We ran B3LYP-D4/C-PCM on Si–O bond cleavage in SiF3-OPO(OH)2 (a cluster model of phosphosilicate glass) by HF in aqueous solution (3 further explicit waters, etchant at 1 mol/L, associative path) (remark: this method missed its lab check) and found that its increase in Gibbs energy at 25 °C across the pair of points setting the barrier in ωB97M-V is 36.0 kJ/mol. We ran B3LYP-D4/C-PCM on the aqueous cleavage of the Sn-O bond of Sn(OH)3-OZn(OH)(H2O)2 (a cluster model of an oxide of In, Ga, Zn or Sn, such as IGZO or ITO) by H2O2 (keeping its O-O bond) (3 further explicit waters, etchant at 1 mol/L, a path on which the metal first binds the new group) (remark: this method missed its lab check; another path, with a much lower barrier, may be taken instead; the metal has fewer neighbors than in many solids, so may react far more easily than its film; the metal may hold too few waters; ωB97M-V's barriers on metals are below measured ones; forms with a further bridge, which can be much lower, were left out) and found that its increase in Gibbs energy at 25 °C across the pair of points setting the barrier in ωB97M-V is 46.4 kJ/mol. When the aqueous cleavage of the Si-N bond of Si(NH2)2F-NHSiH3 (a cluster model of silicon nitride) by water (helped by NH4⁺) (3 further explicit waters, etchant at 1 mol/L, associative path) is calculated with B3LYP-D4/C-PCM (remark: this method missed its lab check; ωB97M-V's Si-N barriers are far below those from measured etch rates), the increase in Gibbs energy at 25 °C across the pair of points setting the barrier in ωB97M-V is 48.3 kJ/mol. We ran B3LYP-D4/C-PCM on aqueous-phase scission of the indium–oxygen bond in In(OH)2(H2O)-OIn(OH)2(H2O) (a molecular model for In2O3) by the HF2⁻ ion (3 further explicit waters, etchant at 1 mol/L, a path on which the metal first binds the new group) (remark: this method missed its lab check; the metal has fewer neighbors than in many solids, so may react far more easily than its film; the metal may hold too few waters; ωB97M-V's barriers on metals are below measured ones; forms with a further bridge, which can be much lower, were left out) and found that its increase in Gibbs energy at 25 °C across the pair of points setting the barrier in ωB97M-V is 29.3 kJ/mol. We ran B3LYP-D4/C-PCM on the aqueous cleavage of the As-O bond of As(OH)2-OAs(OH)2 (a cluster model of the native oxide of a III-V compound of As) by H3PO4 (3 further explicit waters, etchant at 1 mol/L, direct path with no adduct) (remark: this method missed its lab check) and found that its increase in Gibbs energy at 25 °C across the pair of points setting the barrier in ωB97M-V is 52.0 kJ/mol. When the aqueous cleavage of the Si-O bond of Si(CH3)3-OSi(CH3)3 by OH⁻ (3 further explicit waters, etchant at 1 mol/L, associative path) is calculated with B3LYP-D4/C-PCM (remark: this method missed its lab check), the increase in Gibbs energy at 25 °C across the pair of points setting the barrier in ωB97M-V is 105.2 kJ/mol. We ran B3LYP-D4/C-PCM on the HF-assisted Si-O hydrolysis step in aqueous etching of SiO2 (modeled by the Si(OSiH3)F2-OSiH3 cluster) (3 further explicit waters, etchant at 1 mol/L, associative path) (remark: this method missed its lab check) and found that its increase in Gibbs energy at 25 °C across the pair of points setting the barrier in ωB97M-V is 62.6 kJ/mol. We ran B3LYP-D4/C-PCM on Si-O cleavage by HF(aq) in Si(SiH3)3-OH (cluster model of Si) (3 further explicit waters, etchant at 1 mol/L, associative path) (remark: this method missed its lab check) and found that its increase in Gibbs energy at 25 °C across the pair of points setting the barrier in ωB97M-V is 76.2 kJ/mol.